Computed values

Task: estimate the hybrid DFT (HSE06) result for (O2)SnF5 in C2.
Answer: theoretical band-gap energy 2.86 eV

Q: What does hybrid DFT (HSE06) give for quadruple perovskite TmCu3Mn4O12 in Im-3 (remark: 4f levels left out)?
A: The theoretical band-gap energy is 0.00 eV.

Task: estimate the DFT (r2SCAN) result for Hg6TiP4Cl7 in Pa-3.
Answer: theoretical band-gap energy 0.72 eV

Q: What does hybrid DFT (HSE06) give for Sc2GeS in R-3m?
A: The theoretical band-gap energy is 0.00 eV.